Computed values

A (11-20) slab of CaAl₂Si₂ (ca. 8 Å thick, outermost calcium exchanged for magnesium) was studied in HSE, where its VBM depth below vacuum equals 4.54 eV. Ta3Nb3C5N (C2) was studied in PET-OMat-S (machine-learned potential), where its compression modulus equals 262 GPa. The (010) surface of CdZnTe2 (Cm) (6.6 Å film) was studied in HSE06@PBE (remark: doubtful: the k-points may have missed a band edge, or a crossing of bands), where its electron affinity χ equals 3.36 eV. A (110) slab of HgTe (mercury(II) telluride) (ca. 12 Å thick, outermost tellurium exchanged for selenium) was studied in DFT-LDA, where its VBM depth below vacuum equals 5.28 eV.